Simulation summary

compound & symmetry & system & theory & result \\
\hline
WMo₃S₈ & No. 25 & -3% isotropic strain within the (010) plane & PBE+D3(BJ) & longest distance from W to its first shell of neighbours 2.387 Å; strain normal to the (010) plane 1.053 % \\
Zr2Ta3 & R-3m & - & PET-OMat-S (machine-learned potential) & shear modulus (Hill average) 17.46 GPa; Young's modulus (Hill average) 50.20 GPa; elastic constant C11 164.3 GPa; elastic constant C12 123.1 GPa; elastic constant C13 112.9 GPa; elastic constant C33 173.1 GPa \\
TiSSe & - & sheet, -1.2% uniaxial strain in its plane, at right angles to a shortest lattice vector & r²SCAN & lattice constant a 3.495 Å; lattice constant b 5.974 Å; mean distance to the nearest neighbour 2.455 Å; height between the outermost atoms 3.117 Å; shortest distance from Se to its first shell of neighbours 2.545 Å; longest distance from Se to its first shell of neighbours 2.570 Å \\
AgCu₂Sn & No. 225 & - & PET-MAD-S 1.6 (machine-learned potential) & shear modulus (Hill average) 24.82 GPa; Young's modulus (Hill average) 68.98 GPa; elastic constant C11 111.5 GPa; elastic constant C12 100.4 GPa; elastic constant C44 58.69 GPa; Poisson's ratio (Hill average) 0.390 \\